First-principles data

1. C54 TiGe2 (space group Fddd), (001) facet, 11.0 Å film: DFT (LDA) work function 4.20 eV
2. BiSbTe2Se (space group R3m), freestanding sheet, 1 layer: DFT (LDA) cleaving energy 0.34 J m⁻²
3. 2H-MoSe2 (space group P63/mmc): rev-vdW-DF2 unit cell dimension a 3.304 Å, c 13.03 Å [expt.: a = 3.289, c = 12.92 Å (2H, powder X-ray diffraction)]
4. yttrium bismuth oxide (Y2BiO2) (space group I4/mmm), under -0.75% of biaxial strain in the (001) plane (on the ordered crystal's own axes): DFT-PBEsol unit cell dimension a 3.808 Å, c 13.41 Å [expt.: unstrained Y2BiO2 (ThCr2Si2 type, I4/mmm): a = 3.873, c = 13.25 Å (polycrystal, as-synthesized sample A, powder XRD Rietveld)]